Simulation summary

Compound & System & Functional & Remark & ΔE_elec of the product complex vs. separated reactants [kJ mol⁻¹] \\
\hline
aqueous SiH₂(GeH₃)-GeH₃ + OH⁻ reaction (Si–Ge cleavage, SiGe cluster model) & 2 further explicit waters, etchant at 1 mol/L, associative path & ωB97M-V/SMD//B3LYP-D4 & this method missed its lab check & -109.0 \\